First-principles data

Calculations on NaRhS2 (R-3m, rhombohedral) with r²SCAN yield a hole mass (harmonic mean over directions) of 1.412 m_e.
Calculations on In4GaNAs4 (I-4, tetragonal) with PET-OMAD-S (machine-learned potential) (remark: without LO-TO splitting) yield a highest zone-center phonon frequency of 470 cm-1.
With r²SCAN, we obtain for YScV2O8 (I-4, tetragonal) a bulk modulus of 164 GPa.
Calculations on BaCaMo2N2 (P-4m2) with r²SCAN+SOC yield a formation energy of -0.32 eV/atom.
Calculations on CoPtCu10 (C2/m, monoclinic) (at 3 GPa) with MACE-MPA-0 (machine-learned potential) yield a volume of 12.1 Å³/atom.
With GGA-PBEsol, we obtain for AuTaF6 (P42/mcm) (remark: doubtful: the cell is unstable against strain in DFT) an elastic constant C11 of 49.60 GPa, an elastic constant C12 of 39.45 GPa, an elastic constant C13 of 31.93 GPa, an elastic constant C33 of 48.71 GPa and an elastic constant C44 of -7.82 GPa.
With optB88-vdW, we obtain for Zr8Pd (I4/mmm) (on the lattice of Ta8Pd) a density of states within about 0.2 eV of the Fermi level of 1.254 states/eV per atom.
Calculations on Al2P (C2/m, monoclinic) with GGA-PBEsol yield a density of states within about 0.4 eV of the Fermi level of 0.390 states/eV per atom.